Simulation summary

compound & space group & system & theory & remark & result \\
\hline
Li₆Ba₂MgO₆ & No. 148 & - & r2SCAN & - & calculated band gap 3.94 eV \\
Cu₄URuV₆O₂₄ & No. 14 & - & r²SCAN+U+rVV10 & - & volume per atom 10.7 Å3/atom \\
PbFCl-type NdOCl(0 0 1) surface & - & - & r2SCAN & - & surface energy σ 0.26 J/m2 \\
AgReN2 & P-6m2 & - & r2SCAN & - & net magnetization 0.00 Bohr magnetons per atom \\
Cs₅Y₆CuSe₁₂ & No. 189 & - & HSE06 & - & calculated band gap 0.32 eV \\
AgInZrS₄ & No. 91 & - & r²SCAN+rVV10 & - & net magnetization 0.00 Bohr magnetons per atom \\
Os3AlSi2 & P-3m1 & (10-10) surface & r2SCAN & - & WF 4.82 eV \\
Li₂FeAlO₄ & No. 7 & - & r²SCAN+U & - & formation energy from the elements -2.47 eV per atom \\
CuIr₇O₁₇ & No. 2 & - & r2SCAN & - & formation energy from the elements -0.82 eV per atom \\
HfZr₄N & No. 15 & dilute Cu dopant & r2SCAN & - & copper heat of solution 0.79 eV; Cu solution enthalpy at saturation 1.39 eV; ΔV_rel(Cu) -8.3 Å³; heat of solution at saturation minus that from the element 0.60 eV \\
WPt₃ & No. 166 & - & r2SCAN & - & ρ 20.74 g/cc; cohesive energy per atom 6.38 eV per atom; DOS at EF 0.934 per eV per atom \\
Bi₂O₂S & No. 139 & - & HSE06 & - & calculated minimum vertical gap between the valence and conduction bands 2.36 eV \\
CaGa₄O₇(1 1 1) surface & No. 15 & - & r2SCAN & - & surface energy σ 1.09 J/m2 \\
NaCu2SbSe4 & I-42m & - & r²SCAN+rVV10 & - & ρ 4.92 g/cc; energy above the lowest-energy combination of other phases 80 meV/atom; cohesive energy per atom 3.26 eV per atom \\
Ba₄Al₆O₁₂(O₂) & No. 36 & - & r2SCAN & - & formation energy from the elements -3.09 eV per atom \\
CsNb₂Sb₂ & No. 164 & - & r²SCAN+rVV10 & - & bulk modulus K 31 GPa \\
OsSbP & No. 31 & - & r2SCAN & - & formation energy from the elements -0.27 eV per atom \\
V₃Re₄N₅(101̄1) surface & No. 187 & - & r2SCAN & - & surface energy σ 3.18 J/m2 \\
Ag₃AlF₆ & No. 12 & - & HSE06 & - & calculated band gap 3.25 eV \\
ZnGa₂SiN₄ & No. 31 & - & HSE06 & - & calculated minimum vertical gap between the valence and conduction bands 4.18 eV; calculated Eg^SOC 4.13 eV \\
Mo₂Te₃Se & No. 64 & - & r²SCAN+rVV10 & - & formation energy from the elements -0.41 eV per atom \\
SrPbF₄ & No. 123 & - & G0W0 with spin-orbit coupling & - & calculated band gap 6.78 eV \\
TiTa₃S₆ & No. 63 & - & r²SCAN+rVV10 & the magnetic order is undecided & net magnetization 0.01 Bohr magnetons per atom \\
Cu₂CdO₄ & No. 88 & - & r2SCAN & - & formation energy from the elements -0.87 eV per atom \\